| formula | space group | system | theory | DOS within ~0.4 eV of EF [states/eV per atom] | spin polarisation near the Fermi level [%] | total spin magnetic moment of the cell [Bohr magnetons] | maximum site-projected spin moment [Bohr magnetons] |
|---|---|---|---|---|---|---|---|
| Mn-Au compound MnAu2 | I4/mmm | neutral Au vacancy defect (VAu), 27-atom cell | vdW-DF-cx | 0.392 | -16.45 | 36.22 | 4.066 |